Computed values

Task: estimate the r²SCAN ΔSCF on r²SCAN+rVV10 geometries result for a surface Ir atom (bonded to 9 Ir, and to Cl and W of the adsorbate; 0.1 Å above the adsorbate-free surface's top heavy atom) beside the adsorbed product of the step WCl5 → WCl4* + Cl* on clean Ir(111) surface (coverage 0.98 per nm²) (remark: its lab check passed, but had no case like this; the product may have lower forms).
Answer: BE(Ir 4f7/2) relative to the Fermi edge with single-line experimental calibration 60.51 eV, XPS chemical shift of Ir 4f7/2 from the substrate component -0.30 eV, Ir 4f7/2 core-level shift excluding final-state screening, relative to the same line of the substrate -0.33 eV and Ir 4f7/2 final-state shift vs. the substrate line 0.03 eV

Task: estimate the DFT-r2SCAN result for an interstitial Li atom adjacent to a Ca substitutional on Ga in gallium mononitride (charge 0) (remark: such values missed their lab check).
Answer: initial-state N 1s BE shift vs. pristine bulk (one atom, 0.2 Å from defect center) -0.78 eV, initial-state N 1s BE shift vs. pristine bulk (one atom, 3.1 Å from defect center) 0.17 eV, initial-state contribution to the N 1s XPS binding-energy shift from the pristine crystal, averaged over 2 atoms 3.2 Å from the defect centre 0.22 eV, mean N 1s BE shift vs. defect-free bulk in the initial-state approximation (2 atoms 3.5 Å from the defect centre, lower-valued of 2 groups at this distance) -1.11 eV, N 1s BE(defective) − BE(pristine), initial state only, single atom, higher-valued of 2 kinds of site at 3.5 Å from the defect centre -1.03 eV and initial-state N 1s BE shift vs. pristine bulk (one atom, 4.3 Å from defect center) 0.30 eV

Q: What does DD-PBE0 on HSE06 geometries give for Ge on Al's site next to Mg on Al's site in alpha-Al2O3 (R-3c) (charge -1, spin 1/2, about C3 symmetry, nucleus: Al with 6 O at 1.84 to 1.99 Å, 3.5 Å from the atom with the most spin, mean of 3 alike) (remark: this charge is never the stable one; the isotropic part lacks core polarization)?
A: The ²⁷Al isotropic hyperfine coupling constant is 5.83 MHz and the ²⁷Al anisotropic hyperfine constant b (A∥ = a + 2b) is 0.57 MHz.

Task: estimate the DFT-HSE06 result for an added O atom (bonded to 1 H at 0.96 Å and 1 Si at 1.64 Å with an angle of 118°; 0.3 Å into the amorphous SiO2 from the Si0.5Ge0.5/SiO2 interface at the channel's upper face) at a Si dangling bond (backed by one Ge, one O and one Si) with added OH (charge 0; 0.2 Å into the amorphous SiO2 from the Si0.5Ge0.5/SiO2 interface at the channel's upper face) in a stack of HfO2/SiO2 on Si0.5Ge0.5(001) strained to Si (remark: one small model of the interface; the alloy is an ordered stand-in).
Answer: ground-state IAO charge of O -0.82 e

Q: What does ωB97M-V/C-PCM//B3LYP-D4 give for the breaking of the In-O bond in a cluster model of In2O3, InF2(H2O)-OIn(OH)2(H2O), on reaction with OH⁻ in the aqueous phase (3 further explicit waters, etchant at 1 mol/L, hydrolysis) (remark: this method missed its lab check; the metal has fewer neighbors than in many solids, so may react far more easily than its film; the metal may hold too few waters; ωB97M-V's barriers on metals are below measured ones; forms with a further bridge, which can be much lower, were left out)?
A: The overall free-energy barrier ΔG‡ (25 °C, largest climb from the reactants or any earlier minimum) is 40.4 kJ/mol and the per-bond log10 TST rate (rate in s⁻¹) for 1 M etchant at T = 25 °C is 5.7.

Task: estimate the DFT-HSE06 result for an extra carbon atom in an interstitial position near the SiO2/SiC(11-20) boundary (4H polytype) (0.7 Å into the amorphous SiO2 from interface 2, bonded to 1 C + 1 O at charge +2, bonded to 1 O + 2 Si at charge -2) (remark: one site in one model; includes a wider rearrangement of the stack; this method missed its lab check; includes rebonding).
Answer: vertical transition level for charge -1 to 0 above the VBM of 4H-SiC 1.91 eV, E_relax after vertical transition (-1 → 0) 1.20 eV and ΔQ between the relaxed geometries of charge states 0 and -1 6.4 amu^½ Å

Q: What does r²SCAN ΔSCF on r²SCAN+rVV10 geometries give for an F atom (bonded to 2 Zn of the surface) of the adsorbed product of the step WF6 → WF5* + F* on bare wurtzite ZnO(10-10) surface (coverage 0.75 per nm²) (remark: its lab check passed, but had no case like this; the product may have lower forms)?
A: The F 1s core-level binding energy (CLBE, from the surface's pre-adsorption vacuum level, aligned to one measured peak) is 688.97 eV.

Task: estimate the RPBE//r²SCAN+rVV10 result for the ligand transfer F* + TiCl4 → Cl* + TiFCl3, which hands Cl to a top Zr atom (originally bonded to 5 F and 3 O; already with 1 Cl in place of as many F) on fluorinated m-ZrO2(-111), F areal density 18.0 × 10¹⁴ cm⁻² (1.33 nm² cell) (remark: r2SCAN+rVV10 missed its lab check on barriers; the saddle may be that of another motion; the starting surface has a lower form; the surface is metastable, as it has a lower form).
Answer: ΔE‡ relative to the adsorbed state 1.31 eV, transition-state energy relative to the separated reactants 1.66 eV and reverse barrier height referenced to an intermediate 0.10 eV

Q: What does rev-vdW-DF2 give for an ordered monolayer of the sulfonic acid C18H38O3S (R-SO3H → RSO3* + H*, R = octadecyl, H* on a surface anion) on bare rutile GeO2(110) (4.2 molecules per nm², 3 per cell) (remark: this kind of calculation missed its lab check; sensitive to the slab's thickness; not every molecule is bonded to the surface; protons moved, so the layer isn't quite the equation's product)?
A: The film thickness from the topmost atom of the uncoated substrate to the topmost atom of the monolayer, ignoring hydrogen is 19.6 Å.

Q: What does DFT-r2SCAN give for a Ca substitutional on Si in titanium monosilicide (#62) (remark: not checked against measurements)?
A: The Ca impurity formation energy, referenced to bulk Ca and bulk Si is 5.11 eV.

Q: What does r²SCAN on HSE06 geometries give for a C-on-Si antisite adjacent to a C-on-Si antisite in 4H-carborundum (4H polytype, charge +1, spin 1/2, on the quasi-cubic site of Si and the quasi-cubic site of Si, about C1 symmetry, nucleus: Si with 4 C at 1.87 to 1.90 Å, 1.9 Å from the atom with the most spin)?
A: The spin density integrated over the atom's Voronoi cell is 0.004 electrons.

Task: estimate the r²SCAN+rVV10 result for the band of the bend of NH bonded to N and two Rh (the lower in wavenumber of 2 such; one mode per cell) at the reacting site after the step N2H4 → NHNH2* + H* (N2H4 dissociates at a bond to H) on clean Rh(111) surface (1.0 nm² cell) (remark: such values missed their lab check in r2SCAN+rVV10; the product may have lower forms).
Answer: harmonic normal-mode frequency 676 1/cm and harmonic frequency with H replaced by D 520 1/cm

Task: estimate the DFT-r2SCAN result for an O atom (bonded to 3 Ga; 2.49 Å from the defect) at interstitial H (charge -1; as a hydroxyl; nearest metals Ga at 2.3 Å, Ga at 2.5 Å, Ga at 2.7 Å, Ga at 2.8 Å and Ga at 3.0 Å) in am-Ga2O3 (remark: not checked against measurements; a learned potential made the glass; metals trap two of the electrons; includes a lasting rearrangement of the glass; without the cell's charged background, about 0.2 eV higher per unit of positive charge; with the core hole its sign may differ).
Answer: initial-state O 1s binding energy relative to the average for oxygen in the defect-free film -0.18 eV and initial-state chemical shift of the O 1s XPS binding energy from the same atom's defect-free value 0.23 eV

Q: What does r²SCAN ΔSCF on r²SCAN+rVV10 geometries give for an O atom (in C3H8O3V; bonded to V; accepting an H bond from O) of the adsorbed product of the step O-VO(OiPr)2* + H2O → O-VO(OH)(OiPr)* + iPrOH (earlier: VO(OiPr)3 binds at O-H and loses OiPr as iPrOH) on hydroxylated α-cristobalite SiO2(101) (single silanols, 4.9 OH/nm²) (coverage 0.61 per nm²) (remark: not checked against measurements; the product may have lower forms)?
A: The core-level O 1s binding-energy shift (relative to O bonded to V in gaseous VO(OiPr)3) is 0.51 eV, the initial-state part of the O 1s shift (relative to O bonded to V in gaseous VO(OiPr)3) is 0.99 eV and the final-state (screening) part of the O 1s shift (relative to O bonded to V in gaseous VO(OiPr)3) is -0.48 eV.

Q: What does rev-vdW-DF2 give for the reaction Ru(tmm)(CO)3* → Ru(CO)3* + tmm* on Ru(10-15) precovered with 2.4 tmm per nm² (1.69 nm² cell, tmm: trimethylenemethane) (remark: this method missed its lab check on clean surfaces' barriers; a ligand is bound by another atom than usual; the barrier may be far too high, as the path may not begin at the reactant's lowest pose)?
A: The barrier height from the adsorbed reactant to the transition state is 0.64 eV.

Q: What does HSE06 on r²SCAN+rVV10 geometries give for zinc-blende-type AlN alloyed with Ga and Gd at cation fractions of 8.33% and 8.33%, respectively (stress-free, one quasi-random Al40Ga4Gd4N48 cell) (remark: not checked against measurements)?
A: The ΔE relative to wurtzite is 53.4 meV per formula unit.

Task: estimate the rev-vdW-DF2//r²SCAN+rVV10 result for the etch step (*N)SiF3 + H2O(g) → *NH + SiF3(OH)(g) (H2O breaking the last Si-N back bond; once the site has reacted with 2 HF; the site also has a dative bond to *NH2) on β-Si3N4(10-10) with 4.5 NH2 and 4.5 NH per nm² (1.32 nm² cell) (remark: not checked against measurements; the by-product is still bonded).
Answer: ΔE (separated reactants → adsorbed products) -1.05 eV and desorption energy of the gas-phase product 1.00 eV

Q: What does r²SCAN+rVV10//rev-vdW-DF2 give for solid W(C5H8N2)(CO)5 (C5H8N2 has SMILES Cn1[c-][n+](C)cc1) (molecular crystal, space group Cc, 4 formula units per primitive cell, hypothetical packing copied from the Cr analogue) (remark: the same calculation in rev-vdW-DF2 missed its lab check on differences between like compounds)?
A: The E_sub (no ZPE or thermal corrections) is 123.7 kJ/mol and the Δ_subH at 298 K is 118.4 kJ/mol.

Q: What does r²SCAN+rVV10//rev-vdW-DF2 give for the dissociation of adsorbed Cp2MoH2 into adsorbed CpMoH2 and Cp on the Mo(110) surface bearing 4.6 H per square nanometre (1.75 nm² cell) (remark: the same calculation in rev-vdW-DF2 missed its lab check on clean surfaces' barriers; an adsorbate's ring lies on the surface, and has nearly left its metal)?
A: The barrier height from the adsorbed reactant to the transition state is 0.29 eV.

Q: What does DFT-PBEsol give for Na/Ta co-doped BaTiO3 perovskite (4 Na replacing Ba and 4 Ta replacing Ti per 8 f.u.) (one quasi-random cell, stress-free, space group Cc, pseudocubic axes a ≤ b ≤ c) (remark: not checked against measurements)?
A: The lattice constant a is 3.960 Å, the lattice constant b is 3.980 Å, the unit-cell edge length c is 3.980 Å, the cell volume per formula unit is 62.71 Å3, the mean bridging-anion bond angle between neighbouring octahedra is 175.0 ° and the largest absolute difference between a cell angle and 90° is 0.2 °.

Task: estimate the ωB97M-V/SMD//B3LYP-D4 result for Si-N bond breaking by HF(aq) plus H3O⁺(aq) in SiBN modeled as a SiF3-NHBH2 cluster (3 further explicit waters, etchant at 1 mol/L, its parts already together, associative path) (remark: this method missed its lab check; in ωB97M-V/SMD it lies below a neighboring minimum, so is no barrier from that side).
Answer: Gibbs free energy of TS3 (Si-N bond cleavage) relative to the separated reactants at 25 °C 9.5 kJ/mol

Q: What does RPBE on rescaled r²SCAN geometries give for cleavage through a sheet of Fe on Ti sites in the (100) plane of TiN (Fm-3m) (2.79 Fe per nm² or 1 per 4 primitive cells of the plane, neutral cell, cut between atomic planes 2.12 Å apart, with Ti and N outermost on both sides) (remark: not checked against measurements)?
A: The change in relaxed work of separation per Fe atom (bulk-to-surface segregation energy, negative if embrittling) is -0.19 eV, the change in relaxed work of separation ΔW_sep/W_sep,0 relative to the pure crystal is -4.1 % and the relaxed work of separation W_sep (both surfaces combined) is 1.96 J/m^2.

Task: estimate the DFT-HSE06 result for a missing O atom adjacent to a N substitutional on O in monoclinic hafnium(IV) oxide (on the O site with 4 Hf neighbours at a mean 2.20 Å and the O site with 4 Hf neighbours at a mean 2.20 Å, net spin 0 μB at charge -1 and 1 μB at charge -2, in a metastable form at charge -2) (remark: the pair isn't bound at some charges).
Answer: ε(-1/-2) − E_v 5.65 eV and E_c − ε(-1/-2) 0.07 eV

Task: estimate the rev-vdW-DF2//r²SCAN+rVV10 result for the reaction HF(g) → HF(surface, split or whole) on Si(100)-(2×1) surface with every dimer terminated by one H per atom, loaded with 2.5 HF/nm² (1.18 nm² cell) (remark: r2SCAN+rVV10 missed its lab check on metals; a rebuilt layer, which a real surface needn't reach).
Answer: average reaction energy from 1.7 per nm² to this coverage -1.21 eV

Q: What does DFT-r2SCAN give for N on Si's site with added H near the interface of nitrided SiO2 on Si(001) (2.6 Å into the Si from interface 1) (remark: one site in one model; one charge is only metastable; includes a wider rearrangement of the stack; the same calculation in HSE06 missed its lab check)?
A: The -1/-2 trap level above the silicon valence band edge is 1.14 eV.

Q: What does r²SCAN ΔSCF give for an In atom (with a share of the trapped electrons; neighbours O at 2.07, 2.20, 2.23, 2.35 and 2.40 Å; nearest metal Zn at 3.02 Å; 1.93 Å from the defect) at an O vacancy (charge 0; the missing O was bonded to 2 In, 1 Ga and 1 Zn; nearest metals Ga at 1.6 Å, In at 1.9 Å, Zn at 2.3 Å, In at 2.7 Å and Ga at 3.0 Å) in a-In–Ga–Zn–O with cation ratio In:Ga:Zn = 1:1:2 (remark: not checked against measurements; a learned potential made the glass; includes a lasting rearrangement of the glass)?
A: The XPS chemical shift ΔE_b of the In 3d level relative to its mean in the defect-free film is -0.31 eV.

Task: estimate the r²SCAN on HSE06 geometries result for a Si substitutional on Hf adjacent to a La substitutional on Zr in hafnium zirconate (#7) (polar orthorhombic phase, Hf and Zr in alternate (001) planes, charge 0, spin 1/2, about C1 symmetry, nucleus: Si with 4 O at 1.66 to 1.70 Å, part of the defect, 2.81 Å from the atom with the most spin) (remark: a lower, rearranged state exists).
Answer: spin density integrated over the atom's Voronoi cell -0.002 electrons

Q: What does r²SCAN with half a core hole give for an O atom (neighbours Zn at 2.01 Å (which has 5 O), Zn at 2.07 Å (4 O), In at 2.11 Å (5 O), Zn at 2.13 Å (5 O)) in amorphous In-Ga-Zn oxide (In:Ga:Zn = 3:1:1) (defect-free, quenched sample 8, 1 eV broadening, energy scale calibrated to ZnO's measured peak) (remark: not checked against measurements; a learned potential made the glass)?
A: The peak absorption cross section at the oxygen K edge (1st peak out of 4) is 1.15 Mb, the maximum cross-section σ_max of O K-edge absorption peak 2 of 4 is 0.78 Mb, the O K-edge absorption cross section at the 3rd of 4 peaks is 0.51 Mb and the O K-edge XAS intensity at the top of peak 4 of 4 (as a cross section) is 0.53 Mb.

Task: estimate the r²SCAN+rVV10 result for layered hexagonal (held flat) AlN with Li on 2.08% of the cation sites and Si on 4.17% of the cation sites (stress-free, one quasi-random Al45Si2LiN48 cell).
Answer: mean net Bader charge of Al 2.53 e, mean net Bader charge of Si 3.17 e, mean net Bader charge of Li 0.87 e and mean net Bader charge of N -2.52 e

Task: estimate the DFT-r2SCAN result for Sn-doped m-ZrO2 (P21/c), 6.25 cat% Sn (clamped to the polar phase's (001) plane at 0% biaxial strain, in its own lowest orientation, one quasi-random Zr30Sn2O64 cell) (remark: not checked against measurements).
Answer: energy above the polar Pca2_1 film -36.4 meV per formula unit

Task: estimate the PBEsol on r²SCAN+rVV10 geometries result for a shorted capacitor of (0001)-oriented wurtzite-type GaN with (001)-oriented, SrO-terminated SrNbO3 electrodes (8 cation planes thick, cubic perovskite SrNbO3 strained to fit the film, abrupt single-domain model) (remark: not checked against measurements; an electrode reconstructed; carriers spilled into the film in r2SCAN+rVV10, so barriers and fields reflect a pinned band edge, not the interface).
Answer: out-of-plane internal field E_int in the film (positive if parallel to the polarization) -13.9 MV/cm

Task: estimate the r²SCAN+rVV10//rev-vdW-DF2 result for the reaction CH3C* → CH2C* + H* on Al/Cu-terminated θ-CuAl2(101) (remark: the same calculation in rev-vdW-DF2 missed its lab check).
Answer: barrier height from the adsorbed reactant to the transition state 0.91 eV